{"formula": "reaction TiCpCl3* → TiCpCl2* + Cl* on Al-terminated Al3Ti(110) precovered with 17.1 H per nm²", "case": "cell cross-section 1.4 nm^2", "xc": "rev-vdW-DF2", "remark": "this method missed its lab check on clean surfaces' barriers; the layer rearranges into a higher form than its reference, and a lower one may exist; the search may have missed a lower arrangement of the layer; it binds differently on the clean surface", "transition-state energy relative to that on the clean surface, both referenced to the gas phase [eV]": -0.26}
{"formula": "decomposition of SiH₂Cl₂* to SiH₂Cl* + Cl* over silicon-terminated tetragonal WSi₂(112) with preadsorbed oxygen (12.9 atoms/nm²)", "case": "cell cross-section 1.24 nm^2", "xc": "optB88-vdW//rev-vdW-DF2", "remark": "the same calculation in rev-vdW-DF2 missed its lab check on clean surfaces' barriers; the barrier may be too high, as the path starts above the reactants' lowest state; the surface itself rearranges; the layer rearranges into a higher form than its reference, and a lower one may exist; may include a further rebuilding of the surface; it binds differently on the clean surface", "transition-state energy relative to that on the clean surface, both referenced to the gas phase [eV]": 2.03}
{"formula": "reaction Ru(MeCp)2* → Ru(MeCp)* + (MeCp)* on Ru(0001) precovered with 10.1 H per nm²", "case": "cell cross-section 1.59 nm^2", "xc": "r2SCAN+rVV10//rev-vdW-DF2", "remark": "the same calculation in rev-vdW-DF2 missed its lab check on clean surfaces' barriers; the search may have missed a lower arrangement of the layer; the clean surface was searched harder than the layer; DFT didn't follow the whole path; the clean surface's value is doubtful", "transition-state energy relative to that on the clean surface, both referenced to the gas phase [eV]": 0.42}
{"formula": "reaction Ni(CH2CHCH2)(Cp)* → Ni(CH2CHCH2)* + (Cp)* on Ni/Si-terminated NiSi(111) precovered with 5.2 Cl per nm²", "case": "cell cross-section 1.16 nm^2", "xc": "optB88-vdW//rev-vdW-DF2", "remark": "the same calculation in rev-vdW-DF2 missed its lab check on clean surfaces' barriers; the saddle has no imaginary mode on a rigid slab; the layer rearranges into a higher form than its reference, and a lower one may exist; the search may have missed a lower arrangement of the layer; the clean surface was searched harder than the layer; DFT didn't follow the whole path; it binds differently on the clean surface; the clean surface's value is doubtful", "transition-state energy relative to that on the clean surface, both referenced to the gas phase [eV]": 1.52}
{"formula": "reaction MoH2Cp2* → MoH2(cyclo[CCHCHCHCH])(Cp)* + H* on Si-terminated tetragonal MoSi2(112) precovered with 7.3 H per nm²", "case": "cell cross-section 1.65 nm^2", "xc": "rev-vdW-DF2", "remark": "this method missed its lab check on clean surfaces' barriers; the clean surface's value is doubtful", "transition-state energy relative to that on the clean surface, both referenced to the gas phase [eV]": -0.25}
{"formula": "the reaction Co(tmeda)Cl2* → Co(CH3N(CH2)CH2CH2N(CH3)CH3)Cl2* + H* on Si-terminated CoSi2(111) precovered with 16.1 Si per nm²", "case": "1.49 nm² cell, tmeda: tetramethylethylenediamine", "xc": "rev-vdW-DF2", "remark": "this method missed its lab check on clean surfaces' barriers; the clean surface was searched harder than the layer; only an estimate, as no saddle converged; a reactant or product has no intact minimum; it binds differently on the clean surface", "transition-state energy relative to that on the clean surface, both referenced to the gas phase [eV]": 1.09}
{"formula": "Rh(CH₂CHCH₂)(CO)₂* → Rh(CH₂CHCH₂)(CO)* + CO* over RhSi(011) in the MnP structure type (b < a < c), Si-terminated, carrying 12.6 Si/nm²", "case": "cell cross-section 1.58 nm^2", "xc": "RPBE//rev-vdW-DF2", "remark": "the barrier may be too high, as the path starts above the reactants' lowest state; the search may have missed a lower arrangement of the layer; the clean surface's value is doubtful", "transition-state energy relative to that on the clean surface, both referenced to the gas phase [eV]": 1.22}
{"formula": "the reaction IrF6* → IrF5* + F* on Ir(211) precovered with 7.3 CO per nm²", "case": "1.09 nm² cell", "xc": "rev-vdW-DF2", "remark": "this method missed its lab check on clean surfaces' barriers; the layer has a lower arrangement that the search missed; the barrier may be too high, as the path starts above the reactants' lowest state; the layer rearranges into a higher form than its reference, and a lower one may exist; it binds differently on the clean surface", "transition-state energy relative to that on the clean surface, both referenced to the gas phase [eV]": 1.04}
{"formula": "the reaction MoCl5* + Si* → MoCl4* + SiCl* on Mo(321) precovered with 5.4 Si per nm²", "case": "1.11 nm² cell", "xc": "optB88-vdW//rev-vdW-DF2", "remark": "the same calculation in rev-vdW-DF2 missed its lab check on clean surfaces' barriers; the clean surface was searched harder than the layer; the clean surface's value is doubtful; the top lies below the separated reactants or products", "transition-state energy relative to that on the clean surface, both referenced to the gas phase [eV]": 1.74}
{"formula": "reaction Rh(Me-amd)(CO)2* → Rh(Me-amd)(CO)* + CO* on Rh(111) precovered with 7.6 CO per nm²", "case": "1.57 nm² cell, Me-amd: N,N'-dimethylacetamidinate", "xc": "RPBE//rev-vdW-DF2", "remark": "the top lies below the separated reactants or products", "transition-state energy relative to that on the clean surface, both referenced to the gas phase [eV]": 1.72}
{"formula": "elementary step Al(C₂H₅)₃* → Al(C₂H₅)₂* + C₂H₅* on NiAl(110) (Al/Ni termination) precovered with 0.6 N,N'-diisopropylacetamidinate per nm²", "case": "1.64 nm² cell, iPr-amd: N,N'-diisopropylacetamidinate", "xc": "r2SCAN+rVV10//rev-vdW-DF2", "remark": "the same calculation in rev-vdW-DF2 missed its lab check on clean surfaces' barriers; the clean surface's cell may differ in width", "transition-state energy relative to that on the clean surface, both referenced to the gas phase [eV]": 0.00}
{"formula": "Al(C₂H₅)₃(ads) → Al(C₂H₅)₂(ads) + C₂H₅(ads) on the Al-terminated (100) surface of RuAl at a CO precoverage of 7.4 nm⁻²", "case": "cell cross-section 1.07 nm^2", "xc": "r2SCAN+rVV10//rev-vdW-DF2", "remark": "the same calculation in rev-vdW-DF2 missed its lab check on clean surfaces' barriers; the barrier may be too high, as the path starts above the reactants' lowest state; the surface itself rearranges; the layer rearranges into a higher form than its reference, and a lower one may exist; an earlier saddle may be higher; it binds differently on the clean surface", "transition-state energy relative to that on the clean surface, both referenced to the gas phase [eV]": 0.10}
{"formula": "transfer of one iodine atom from ScI₃* to the surface, leaving ScI₂*, on Al₃Sc(111) (Al/Sc-terminated, 5.2 preadsorbed C₂H₅/nm²)", "case": "cell cross-section 1.16 nm^2", "xc": "rev-vdW-DF2", "remark": "this method missed its lab check on clean surfaces' barriers; the layer rearranges into a higher form than its reference, and a lower one may exist; getting through the layer probably has a higher barrier; only an estimate, as no saddle converged; it binds differently on the clean surface", "transition-state energy relative to that on the clean surface, both referenced to the gas phase [eV]": 2.62}
{"formula": "the reaction SiH3Cl* → SiH2Cl* + H* on Si-terminated TaSi2(10-12) precovered with 7.9 CH3 per nm²", "case": "1.53 nm² cell", "xc": "r2SCAN+rVV10//rev-vdW-DF2", "remark": "the same calculation in rev-vdW-DF2 missed its lab check on clean surfaces' barriers; the layer has a lower arrangement that the search missed; the surface itself rearranges", "transition-state energy relative to that on the clean surface, both referenced to the gas phase [eV]": 0.59}
{"formula": "the reaction Ir(CH2CHCH)* → Ir* + CH2CHCH* on Al/Ir-terminated IrAl(110) precovered with 5.9 Al(CH3) per nm²", "case": "1.02 nm² cell", "xc": "r2SCAN+rVV10//rev-vdW-DF2", "remark": "the same calculation in rev-vdW-DF2 missed its lab check on clean surfaces' barriers; the clean surface was searched harder than the layer; the saddle is mainly another motion than the bond's breaking", "transition-state energy relative to that on the clean surface, both referenced to the gas phase [eV]": 0.12}
{"formula": "reaction SiH3CH3* → CH3* + SiH3* on Si-terminated PtSi(011) (axes b < a < c) precovered with 17.7 Pt per nm²", "case": "cell cross-section 1.58 nm^2", "xc": "r2SCAN+rVV10//rev-vdW-DF2", "remark": "the same calculation in rev-vdW-DF2 missed its lab check on clean surfaces' barriers; only an estimate, as no saddle converged; it binds differently on the clean surface", "transition-state energy relative to that on the clean surface, both referenced to the gas phase [eV]": -0.83}
{"formula": "SiH₃Cl* → SiH₂Cl* + H* step on CsCl-type RuSi(110) with Ru/Si termination and a tmm precoverage of 2.1 nm⁻²", "case": "0.97 nm² cell, tmm: trimethylenemethane", "xc": "optB88-vdW//rev-vdW-DF2", "remark": "the same calculation in rev-vdW-DF2 missed its lab check on clean surfaces' barriers; the clean surface's value is doubtful", "transition-state energy relative to that on the clean surface, both referenced to the gas phase [eV]": -0.16}
{"formula": "reaction Ti(CH3CH(CH3)O)4* → Ti(CH3CH(CH3)O)3(CH3C(CH3)O)* + H* on Si-terminated C54-TiSi2(111) precovered with 8.8 Si per nm²", "case": "cell cross-section 1.82 nm^2", "xc": "optB88-vdW//rev-vdW-DF2", "remark": "the same calculation in rev-vdW-DF2 missed its lab check on clean surfaces' barriers; the barrier may be too high, as the path starts above the reactants' lowest state; the search may have missed a lower arrangement of the layer; it binds differently on the clean surface", "transition-state energy relative to that on the clean surface, both referenced to the gas phase [eV]": 0.72}
{"formula": "MoF₆* → MoF₅* + F* on Cl-precovered, Si-terminated Mo₃Si(110) (7.4 Cl/nm²)", "case": "cell cross-section 1.35 nm^2", "xc": "r2SCAN+rVV10//rev-vdW-DF2", "remark": "the same calculation in rev-vdW-DF2 missed its lab check on clean surfaces' barriers; the layer rearranges into a higher form than its reference, and a lower one may exist; it binds differently on the clean surface", "transition-state energy relative to that on the clean surface, both referenced to the gas phase [eV]": 0.44}
{"formula": "reaction Cu(hfac)(cod)* → Cu(hfac)* + cod* on Al-terminated θ-CuAl2(001) precovered with 3.8 C2H5 per nm²", "case": "1.83 nm² cell, cod: 1,5-cyclooctadiene, hfac: hexafluoroacetylacetonate", "xc": "rev-vdW-DF2", "remark": "this method missed its lab check on clean surfaces' barriers; the surface itself rearranges; the layer rearranges into a higher form than its reference, and a lower one may exist; it binds differently on the clean surface; further bonds break past the saddle", "transition-state energy relative to that on the clean surface, both referenced to the gas phase [eV]": 0.54}
{"formula": "SiHCl₃* ⟶ SiHCl₂* + Cl* on a 7.6 nm⁻² Si-precovered, Si-terminated IrSi(011) surface (b < a < c)", "case": "cell cross-section 1.57 nm^2", "xc": "RPBE//rev-vdW-DF2", "remark": "the clean surface's value is doubtful; the saddle is mainly another motion than the bond's breaking", "transition-state energy relative to that on the clean surface, both referenced to the gas phase [eV]": 0.38}
{"formula": "dissociation of Si₂Cl₆* into SiCl₂SiCl₃* and Cl* on the Si-terminated NbSi₂(101̄2) surface precovered with 13.7 Si atoms/nm²", "case": "cell cross-section 1.53 nm^2", "xc": "r2SCAN+rVV10//rev-vdW-DF2", "remark": "the same calculation in rev-vdW-DF2 missed its lab check on clean surfaces' barriers; the layer has a lower arrangement that the search missed; it binds differently on the clean surface", "transition-state energy relative to that on the clean surface, both referenced to the gas phase [eV]": -0.16}
{"formula": "SiHCl₃(ads) → SiHCl₂(ads) + Cl(ads) on Si-terminated NiSi₂(111) at an Cl precoverage of 8.7 nm⁻²", "case": "cell cross-section 1.15 nm^2", "xc": "r2SCAN+rVV10//rev-vdW-DF2", "remark": "the same calculation in rev-vdW-DF2 missed its lab check on clean surfaces' barriers; the barrier may be too high, as the path starts above the reactants' lowest state; the surface itself rearranges; the layer rearranges into a higher form than its reference, and a lower one may exist; it binds differently on the clean surface", "transition-state energy relative to that on the clean surface, both referenced to the gas phase [eV]": 2.59}
{"formula": "reaction Ni(CH2CHCH2)(Cp)* → Ni(cyclo[CCHCHCHCH])(CH2CHCH2)* + H* on Ni-terminated δ-Ni2Si(100) (axes b < a < c) precovered with 4.8 I per nm²", "case": "cell cross-section 1.05 nm^2", "xc": "RPBE//rev-vdW-DF2", "remark": "the layer rearranges into a higher form than its reference, and a lower one may exist; it binds differently on the clean surface", "transition-state energy relative to that on the clean surface, both referenced to the gas phase [eV]": 3.29}
{"formula": "transfer of one chlorine atom from SiH₂Cl₂* to the surface, leaving SiH₂Cl*, on CoSi(100) (Co/Si-terminated, 3.4 preadsorbed CO/nm²)", "case": "cell cross-section 1.17 nm^2", "xc": "r2SCAN+rVV10//rev-vdW-DF2", "remark": "the same calculation in rev-vdW-DF2 missed its lab check on clean surfaces' barriers; the barrier may be too high, as the path starts above the reactants' lowest state; the slab's lower magnetic state isn't used; the clean surface's value is doubtful", "transition-state energy relative to that on the clean surface, both referenced to the gas phase [eV]": 0.07}